DFT results

At the rev-vdW-DF2//r2SCAN+rVV10 level, the etch step (*Si)2(*SiCl)SiCl + H2O(g) → (*Si)2(*SiCl)Si(OH) + HCl(g) (H2O replacing Cl) on Si(100)-(2×1), with one Cl on each dimer atom (1.18 nm² cell) (remark: r2SCAN+rVV10 missed its lab check on barriers) shows an activation energy from the adsorbed state of 0.76 eV, an E$_{TS}$ (relative to separated reactants) of 0.42 eV, a reverse activation barrier with respect to the adsorbed final state of 0.26 eV and an overall E$_a$ (max. rise from any state to a later one, incl. desorption) of 0.76 eV.